When the CuAl2-type AgIn2(100) surface (13.6 Å film) is calculated with HSE06, the work function is 4.01 eV. We ran HISS on the (100) surface of BeZnGe2As4 in I-4 (11.0 Å film) and found that its theoretical band gap is 1.50 eV. When Ge5 Nb2 Si1 W1 in C2 is calculated with AM05, the density of states within about 0.4 eV of the Fermi level is 0.349 states/eV per atom. We ran LDA on Al4 Mo1 Ti1 in Imma and found that its net magnetic moment is 0.00 μB/atom. We ran PBEsol on P on the As site (P_As) in a sheet of As1 Ni5 Te2 (1 in 4) and found that its work function is 4.18 eV. When Co substituting for Ir in Sr2CaIr in Pnma (1 in 8) is calculated with HSE06, the substitution energy is 2.69 eV. We ran r2SCAN on the Ir1 Pt1 Zn1 Zr1(100) surface in I-4m2 (4.1 Å film) and found that its surface energy is 2.04 J/m2. We ran r2SCAN on Cd on the In site (Cd_In) (site 2 of 2) in In8 Ir1 O8 in I4/mmm (1 in 16) and found that its lattice constant a is 7.253 Å, its lattice constant c is 10.32 Å, its mean distance from the doped site to its 4 nearest neighbours is 2.259 Å and its change in volume per atom is 0.513 %.